Simulation summary

orthorhombic Y3MgSn2 (Pnma) by r2SCAN → ρ 5.36 g/cm³, formation energy with respect to competing phases 92 meV atom⁻¹, cohesive energy E_c 4.09 eV per atom, electronic DOS g(E_F) 0.47 per eV per atom
orthorhombic SrYPd2Bi3 (Pmm2) by r2SCAN → ρ 8.85 g/cm³, formation energy with respect to competing phases 95 meV atom⁻¹, cohesive energy E_c 3.73 eV per atom, electronic DOS g(E_F) 0.59 per eV per atom
tetragonal FeIrPd2 (I4/mmm) by r2SCAN → ρ 13.43 g/cm³, cohesive energy E_c 4.99 eV per atom, electronic DOS g(E_F) 0.516 per eV per atom
orthorhombic CuGa3O5 (Pnma) by r2SCAN → ρ 6.00 g/cm³, formation energy with respect to competing phases 39 meV atom⁻¹, cohesive energy E_c 4.75 eV per atom
rhombohedral Ca9Nb7O24 (R-3) by PBEsol → ρ 4.68 g/cm³, formation energy with respect to competing phases 57 meV atom⁻¹, electronic DOS g(E_F) 0.24 per eV per atom
BeNiHfS4 (Pnma) by r²SCAN+rVV10 → ρ 5.01 g/cm³, formation energy with respect to competing phases 89 meV atom⁻¹, cohesive energy E_c 5.15 eV per atom
orthorhombic Cr2Bi3 (Immm) by r²SCAN+rVV10 → ρ 9.67 g/cm³, formation energy with respect to competing phases 206 meV atom⁻¹, cohesive energy E_c 2.82 eV per atom, electronic DOS g(E_F) 0.50 per eV per atom
monoclinic CrVF5 (C2/c) by r²SCAN+U → ρ 3.59 g/cm³, formation energy with respect to competing phases 50 meV atom⁻¹
trigonal Mn3MoN4 (P-3m1) by r2SCAN → ρ 6.86 g/cm³, formation energy with respect to competing phases 4 meV atom⁻¹, cohesive energy E_c 4.92 eV per atom, electronic DOS g(E_F) 0.12 per eV per atom
ZnSbCl7 (R3m) by r²SCAN+rVV10 → ρ 2.82 g/cm³, formation energy with respect to competing phases 86 meV atom⁻¹, cohesive energy E_c 2.51 eV per atom
orthorhombic Mg5B4 (Pmmm), non-spin-polarized by r2SCAN → ρ 2.19 g/cm³, cohesive energy E_c 3.80 eV per atom, electronic DOS g(E_F) 0.27 per eV per atom
Cu3Sb2 (Pnma) by r²SCAN+rVV10 → ρ 8.22 g/cm³, formation energy with respect to competing phases 28 meV atom⁻¹, cohesive energy E_c 3.57 eV per atom, electronic DOS g(E_F) 0.30 per eV per atom
hexagonal ZrTiVMn3 (P63mc) by PBEsol → ρ 7.27 g/cm³, formation energy with respect to competing phases 35 meV atom⁻¹, electronic DOS g(E_F) 1.22 per eV per atom
monoclinic Pa2Sn4O9 (C2/m) by r2SCAN → ρ 7.31 g/cm³, formation energy with respect to competing phases 109 meV atom⁻¹, cohesive energy E_c 5.86 eV per atom
Y2GaP3 (Imm2) by r²SCAN+rVV10 → ρ 4.28 g/cm³, formation energy with respect to competing phases 33 meV atom⁻¹, cohesive energy E_c 5.12 eV per atom, electronic DOS g(E_F) 0.06 per eV per atom
orthorhombic SrLa2MnO6 (Pmmn) by r²SCAN+U → ρ 6.34 g/cm³